DFT results

Formula; Space group; System; Functional; Remark; Δω_harm (¹⁴N → ¹⁵N at the defect N) [1/cm]
ordered Hf0.5Zr0.5O2; Pc; Sr–N defect pair (Sr_Hf–N_O), polar orthorhombic phase, Hf and Zr in alternate (001) planes, charge +2, at a 3-fold site of O, C1 symmetry, local vibrational mode: the 2nd highest of 2, an asymmetric O-N-O stretch; DFT (r2SCAN); its lab check passed, but had no case like this; -20.4